Formula  Space group  Functional  Remark  Result
tetragonal GaCr2Ge  I4/mmm  r²SCAN  -  largest local moment 3.26 μB; μ_0M_s 0.00 T; magnitude of the spin polarisation P at the Fermi energy 0.00 %; energy by which FM order is favored over the best competing order -121 meV per magnetic atom
tetragonal TiCr2O6  P42/mnm  r2SCAN+U  -  largest local moment 1.88 μB; μ_0M_s 0.53 T; magnitude of the spin polarisation P at the Fermi energy 100 %; energy by which FM order is favored over the best competing order 52 meV per magnetic atom
hexagonal Gd5Si3B  P63/mcm  r²SCAN  -  largest local moment 7.23 μB; μ_0M_s 1.27 T; magnitude of the spin polarisation P at the Fermi energy 16 %; energy by which FM order is favored over the best competing order -12 meV per magnetic atom
GeRuSiO6  P-31m  r²SCAN  the magnetic order is undecided  largest local moment 0.70 μB; μ_0M_s 0.00 T
rhombohedral V6Ca7SrO14  R-3  r2SCAN+U  -  largest local moment 2.24 μB; μ_0M_s 0.00 T; energy by which FM order is favored over the best competing order -102 meV per magnetic atom
tetragonal V2Ti6LaSr7N16  P4mm  r²SCAN  the magnetic order is undecided  largest local moment 0.65 μB; μ_0M_s 0.05 T; magnitude of the spin polarisation P at the Fermi energy 34 %; energy by which FM order is favored over the best competing order 2 meV per magnetic atom
hexagonal CoMnNb2Si2  P-62m  r²SCAN  -  largest local moment 2.88 μB; μ_0M_s 0.12 T; magnitude of the spin polarisation P at the Fermi energy 10 %; energy by which FM order is favored over the best competing order -78.1 meV per magnetic atom
Sc2TiAl  Cmcm  r²SCAN  the magnetic order is undecided  largest local moment 1.08 μB; μ_0M_s 0.00 T; magnitude of the spin polarisation P at the Fermi energy 0.00 %
monoclinic Cr3SrSi  P21/m  r²SCAN  -  largest local moment 2.97 μB; μ_0M_s 0.00 T; magnitude of the spin polarisation P at the Fermi energy 0.00 %
triclinic Nb2Li7O8  P-1  r²SCAN  -  largest local moment 0.17 μB; μ_0M_s 0.00 T; energy by which FM order is favored over the best competing order -7.2 meV per magnetic atom
orthorhombic SnIrNiMnV4  Pmmm  r²SCAN  -  largest local moment 3.19 μB; μ_0M_s 0.21 T; magnitude of the spin polarisation P at the Fermi energy 61 %
ZnFeAuSe3  Pca21  r2SCAN+rVV10  -  largest local moment 3.49 μB; μ_0M_s 0.00 T; energy by which FM order is favored over the best competing order -240 meV per magnetic atom
monoclinic Fe3BaCsO6  P21  r2SCAN+U  -  largest local moment 3.69 μB; μ_0M_s 0.00 T; energy by which FM order is favored over the best competing order -308.5 meV per magnetic atom
hexagonal PdNi  P-6m2  r²SCAN  -  largest local moment 0.97 μB; μ_0M_s 0.52 T; magnitude of the spin polarisation P at the Fermi energy 82 %; energy by which FM order is favored over the best competing order 30 meV per magnetic atom
monoclinic Cu4BaO5  C2/m  r²SCAN  -  largest local moment 0.59 μB; μ_0M_s 0.00 T
orthorhombic AlFe2Si4  Fmm2  r²SCAN  -  largest local moment 0.79 μB; μ_0M_s 0.00 T; magnitude of the spin polarisation P at the Fermi energy 0.00 %; energy by which FM order is favored over the best competing order -7.3 meV per magnetic atom